{"compound": "europium(II) metasilicate", "space_group": "P212121", "method": "r2SCAN", "bulk modulus K [GPa]": 63}
{"compound": "Dy4Rh7Sn6", "space_group": "Im-3m", "method": "r2SCAN", "bulk modulus K [GPa]": 130}
{"compound": "GaTaO4", "space_group": "I41/a", "method": "r2SCAN", "bulk modulus K [GPa]": 251}
{"compound": "V2FeBe3", "space_group": "P63/mmc", "method": "r2SCAN", "bulk modulus K [GPa]": 144}
{"compound": "dysprosium aluminate", "space_group": "P63cm", "method": "r2SCAN+rVV10", "bulk modulus K [GPa]": 189}
{"compound": "YbMgS2", "space_group": "P4/mmm", "method": "r2SCAN", "bulk modulus K [GPa]": 70}
{"compound": "ScCuSn", "space_group": "F-43m", "method": "r2SCAN", "bulk modulus K [GPa]": 94}
{"compound": "ZrFe2Si2", "space_group": "I4/mmm", "system": "spin-unpolarized", "method": "r2SCAN", "bulk modulus K [GPa]": 197}
{"compound": "delafossite silver aluminum oxide", "space_group": "R-3m", "method": "r2SCAN+rVV10", "bulk modulus K [GPa]": 180}
{"compound": "CrSn2", "space_group": "C2/c", "system": "spin-unpolarized", "method": "PBE", "bulk modulus K [GPa]": 95}
{"compound": "IrBi2", "space_group": "Pnnm", "method": "r2SCAN", "bulk modulus K [GPa]": 101}
{"compound": "Zr6CoTl2", "space_group": "P-62m", "method": "r2SCAN", "bulk modulus K [GPa]": 106}
{"compound": "Tl2HgSb2Te5", "space_group": "R3m", "method": "r2SCAN+rVV10", "bulk modulus K [GPa]": 35}
{"compound": "BaTl", "space_group": "Pm-3m", "method": "r2SCAN", "bulk modulus K [GPa]": 25}
{"compound": "WMo2C3", "space_group": "P-62m", "method": "r2SCAN", "bulk modulus K [GPa]": 377}
{"compound": "ThRuSe3", "space_group": "Pnma", "method": "r2SCAN+rVV10", "bulk modulus K [GPa]": 100}
{"compound": "Tl4SnTe3", "space_group": "R-3m", "method": "r2SCAN+rVV10", "bulk modulus K [GPa]": 25}
{"compound": "ScPt2", "space_group": "Immm", "method": "r2SCAN", "bulk modulus K [GPa]": 180}
{"compound": "VClF2", "space_group": "Cc", "method": "r2SCAN+U", "bulk modulus K [GPa]": 51}
{"compound": "YHg2", "space_group": "P6/mmm", "method": "PBE", "bulk modulus K [GPa]": 64}
{"compound": "LiVNi4Ga4", "space_group": "R-3m", "method": "r2SCAN", "bulk modulus K [GPa]": 148}
{"compound": "GdMn2", "space_group": "Fd-3m", "method": "r2SCAN+rVV10", "bulk modulus K [GPa]": 54}
{"compound": "half-Heusler lithium zinc arsenide", "space_group": "F-43m", "method": "r2SCAN", "bulk modulus K [GPa]": 61}
{"compound": "Hf2CO", "space_group": "R-3m", "method": "r2SCAN", "bulk modulus K [GPa]": 221}
{"compound": "LaNCl", "space_group": "C2/m", "method": "r2SCAN+rVV10", "bulk modulus K [GPa]": 36}
{"compound": "Ti3MoAl2", "space_group": "I4/mmm", "method": "r2SCAN", "bulk modulus K [GPa]": 144}
{"compound": "lithium beryllium silicate", "space_group": "I-4", "method": "r2SCAN", "bulk modulus K [GPa]": 118}
{"compound": "LiTcGe4", "space_group": "I4/mcm", "system": "spin-unpolarized", "method": "r2SCAN", "bulk modulus K [GPa]": 69}
{"compound": "LiMoO2", "space_group": "C2/m", "method": "r2SCAN+U", "bulk modulus K [GPa]": 108}
{"compound": "cubic Sr2NiWO6", "space_group": "Fm-3m", "method": "r2SCAN+U", "bulk modulus K [GPa]": 156}
{"compound": "Li2CrO2", "space_group": "Immm", "method": "r2SCAN+rVV10", "bulk modulus K [GPa]": 101}
{"compound": "GdFe2Ge2", "space_group": "I4/mmm", "method": "r2SCAN+rVV10", "bulk modulus K [GPa]": 116}